formula, case, method, remark, defect charge stable across the Si bandgap [e]
interstitial O near the interface of SiO2 on Si(110), "4.8 Å into the amorphous SiO2 from interface 1, bonded to 2 Si at charge 0, bonded to 2 Si at charge -2", DFT-r2SCAN, one site in one model; shallow levels aren't counted; the defect moves or rebonds away from this site; its depth differs with its charge, -2